{"compound": "dissociation of adsorbed CCOH into adsorbed CCO and H on Rh(211)", "method": "r2SCAN+rVV10//rev-vdW-DF2", "remark": "the same calculation in rev-vdW-DF2 missed its lab check; the slab's lower magnetic state isn't used", "energy barrier for the surface reaction from the adsorbed initial state [eV]": 1.15}
{"compound": "surface reaction CH₃NC(CH₂)NCH_ads → CH₃NCCH₂_ads + HCN_ads over Ru(101̄1)", "method": "RPBE//rev-vdW-DF2", "energy barrier for the surface reaction from the adsorbed initial state [eV]": 0.52}
{"compound": "the reaction ring-C5* → CCCCC* on Mo(321)", "system": "ring-C5: a ring of bare carbon atoms", "method": "rev-vdW-DF2", "remark": "this method missed its lab check", "energy barrier for the surface reaction from the adsorbed initial state [eV]": 0.36}
{"compound": "decomposition of the SiO adsorbate to O and Si adatoms on mixed Al/Ir-terminated IrAl(110)", "method": "RPBE//rev-vdW-DF2", "remark": "a pose that displaces a surface atom is lower; only an estimate, as no saddle converged", "energy barrier for the surface reaction from the adsorbed initial state [eV]": 0.81}
{"compound": "the reaction SiH3CH3* → CH3* + SiH3* on Si-terminated tetragonal WSi2(112)", "method": "r2SCAN+rVV10//rev-vdW-DF2", "remark": "the same calculation in rev-vdW-DF2 missed its lab check", "energy barrier for the surface reaction from the adsorbed initial state [eV]": 1.19, "TS energy vs. gas-phase reactant [eV]": 0.87}
{"compound": "CH₃CH₂CH₂CH* → CH₃CH₂CH₂C* + H* on Co/Si-terminated CoSi(100)", "method": "r2SCAN+rVV10//rev-vdW-DF2", "remark": "the same calculation in rev-vdW-DF2 missed its lab check; the slab's lower magnetic state isn't used", "energy barrier for the surface reaction from the adsorbed initial state [eV]": 0.76}
{"compound": "formation of Mo(NH₂)* and (CH₃)₃CNH* from Mo((CH₃)₃CNH)(NH₂)* on the Mo/N-terminated (001) facet of β-phase Mo₂N", "method": "r2SCAN+rVV10//rev-vdW-DF2", "remark": "the same calculation in rev-vdW-DF2 missed its lab check; the program warned about an electronic state", "energy barrier for the surface reaction from the adsorbed initial state [eV]": 1.02}
{"compound": "formation of surface-bound ethylcyclopentadienyl and SiI₃ from adsorbed cyclo[C(CH₂CH₃)(SiI₃)CHCHCHCH] on the Si termination of CoSi₂(111)", "method": "rev-vdW-DF2", "remark": "this method missed its lab check", "energy barrier for the surface reaction from the adsorbed initial state [eV]": 0.82, "TS energy vs. gas-phase reactant [eV]": 0.02}
{"compound": "elementary step CCN* → CN* + C* on NiAl(110) with mixed Al/Ni termination", "method": "optB88-vdW//rev-vdW-DF2", "remark": "the same calculation in rev-vdW-DF2 missed its lab check", "energy barrier for the surface reaction from the adsorbed initial state [eV]": 1.37}
{"compound": "reaction Ni(CH3N(CH2)CH2CH(CH3)O)(dmap)* → Ni(dmap)* + CH3N(CH2)CH2CH(CH3)O* on Ni-terminated δ-Ni2Si(100) (axes b < a < c)", "system": "dmap: 1-dimethylamino-2-propoxide", "method": "r2SCAN+rVV10//rev-vdW-DF2", "remark": "the same calculation in rev-vdW-DF2 missed its lab check; the saddle has no imaginary mode on a rigid slab", "energy barrier for the surface reaction from the adsorbed initial state [eV]": 0.89}
{"compound": "Rh(CH₂CHCH₂)₃* → Rh(CH₂CHCH₂)₂(CH₂CHCH)* + H* on Al/Rh-terminated RhAl(110)", "method": "RPBE//rev-vdW-DF2", "remark": "the barrier may be too low, as DFT didn't follow the whole path; the reactant is unbound in this method, so this means little", "energy barrier for the surface reaction from the adsorbed initial state [eV]": 0.71}
{"compound": "surface reaction W(CH₃)₃(CH)_ads → W(CH₃)₃_ads + CH_ads over W(110)", "method": "rev-vdW-DF2", "remark": "this method missed its lab check", "energy barrier for the surface reaction from the adsorbed initial state [eV]": 0.54}
{"compound": "reaction Rh(C2H4)2(Cp)* → Rh(C2H4)2* + (Cp)* on Si-terminated MnP-type RhSi(011) (axes b < a < c)", "method": "optB88-vdW//rev-vdW-DF2", "remark": "the same calculation in rev-vdW-DF2 missed its lab check; DFT didn't follow the whole path; the saddle is mainly another motion than the bond's breaking", "energy barrier for the surface reaction from the adsorbed initial state [eV]": 0.54, "TS energy vs. gas-phase reactant [eV]": -0.54}
{"compound": "dissociation of adsorbed CH₃C(O)CHC(O)CHO into adsorbed CH₃C(O)CHC(O)CO and H on Cu(111)", "method": "rev-vdW-DF2", "remark": "this method missed its lab check", "energy barrier for the surface reaction from the adsorbed initial state [eV]": 0.88}
{"compound": "SiH₂Cl₂* dissociation to SiHCl₂* and H* on C54-phase TiSi₂(131) with mixed Si/Ti termination (indexed with a < b < c)", "method": "r2SCAN+rVV10//rev-vdW-DF2", "remark": "the same calculation in rev-vdW-DF2 missed its lab check; it probably has a faster way to split", "energy barrier for the surface reaction from the adsorbed initial state [eV]": 0.00, "TS energy vs. gas-phase reactant [eV]": -1.67}
{"compound": "dissociation of adsorbed SiCl₄ into SiCl₃* and Cl* on Si-terminated t-MoSi₂(112) (tetragonal)", "method": "RPBE//rev-vdW-DF2", "remark": "the reactant is unbound in this method, so this means little", "energy barrier for the surface reaction from the adsorbed initial state [eV]": 1.13}